KNaSO<sub>4</sub> (#164) / hybrid DFT (HSE06) / calculated E<sub>g</sub> 7.19 eV
6R-CaSi2 (R-3m) / DFT (r2SCAN) / plasma frequency ω<sub>p</sub> 2.64 eV / root-mean-square Fermi velocity 6.26 ×10⁵ m/s / ρλ 46.0 ×10⁻¹⁶ Ω m² / minimum plasma frequency 2.27 eV / ħω_p (max) 2.80 eV / ρλ product along the best axis 38.1 ×10⁻¹⁶ Ω m²